Computed values

When a neutral Ge vacancy (site 11 of 11) in monoclinic SnGe₁₁ (Pm) (Sn-rich case, periodic cell with 24 atoms) is calculated with DFT (PBEsol), the formation energy is 2.3 eV.
When a neutral Ge vacancy in Nb5Ge (Cmmm) (24-atom cell, Ge-rich) is calculated with r2SCAN+SOC (remark: doubtful: it includes the strain energy of another functional's geometry), the formation energy is 3.5 eV.
We ran MS0 on a neutral Mg vacancy (next to 3 S and 1 Te) in rhombohedral ordered MgS₀.₅Te₀.₅ (R3m) (64-atom supercell, referenced to the pure elements) (remark: doubtful: it includes the strain energy of another functional's geometry) and found that its formation energy is 4.6 eV.
We ran DFT (PBEsol) on a neutral Mg vacancy in monoclinic ordered MgGa₁.₅Al₀.₅O₄ (C2/m) (28-atom supercell, referenced to the pure elements) and found that its formation energy is 8.9 eV.
When a neutral As vacancy (next to 2 Al and 2 Ga) in monoclinic ordered Ga₀.₇₅Al₀.₂₅As₀.₅Sb₀.₅ (C2) (48-atom supercell, referenced to the pure elements) is calculated with DFT (PBEsol) (remark: doubtful: it includes the strain energy of another functional's geometry), the formation energy is 3.0 eV.
When neutral Pt on the Mo site in orthorhombic W₂Mo₂Ir₃Pt (Pmm2) (32-atom supercell, referenced to the pure elements) is calculated with N12 (remark: doubtful: it includes the strain energy of another functional's geometry), the formation energy is 0.5 eV.
We ran r2SCAN+rVV10 on a neutral Sc vacancy (12-fold site) in Y2Sc2O (P4/mmm) (30-atom cell, from the pure elements) and found that its formation energy is 1.9 eV.
When a neutral Se vacancy in orthorhombic Na₂FeSe₂ (Ibam) (30-atom supercell, referenced to the pure elements) is calculated with DFT (PBEsol) (remark: not the ground state), the formation energy is 2.9 eV.